Compound  Symmetry  System  Method  Electron affinity [eV]
Hf2TiSnS8  C2/m, no. 12  ultrathin sheet, 2 layers thick  HSE06+D3(BJ)  5.57
Rb2CdF2Cl2  -  (100) thin film, around 9 Å in thickness, indices relative to the ordered structure's axes  vdW-DF-cx  2.11